| Compound | Case | Theory | Remark | Reactive adsorption energy E_ads vs. gas-phase adsorbate (more negative = stronger binding) [eV] |
|---|---|---|---|---|
| acetic acid adsorbed on amorphous SiO2 with 2.1 OSiMe3 and 2.1 OH per nm² | coverage 0.69 per nm², reacted: C3H7O2 (with CH3 from the surface, on Si) | rev-vdW-DF2//r2SCAN+rVV10 | not checked against measurements; one small patch, and a learned potential made the glass; the surface is metastable, as it has a lower form; other products may be lower | -1.10 |
| SiH3(NiPr2) adsorbed on Si(100)-(2×1), with one F on each dimer atom | coverage 0.85 per nm², reacted: split into SiC6H16NF (with F from the surface, unbound) and H (on Si), 1 Si-H bond opened | ωB97M-V//r2SCAN+rVV10 | not checked against measurements; other products may be lower | -1.37 |
| MeCHO adsorbed on amorphous Al2O3 with 7.2 OH per nm² | coverage 0.90 per nm², reacted: 1 of its C on 1 O, its O on 2 Al, H2O came loose from the slab, and in the surface 2 Al-O and 1 O-H bonds opened and 1 O-H bond formed | rev-vdW-DF2//r2SCAN+rVV10 | not checked against measurements; one small patch, and a learned potential made the glass; the surface is metastable, as it has a lower form; other products may be lower | -1.05 |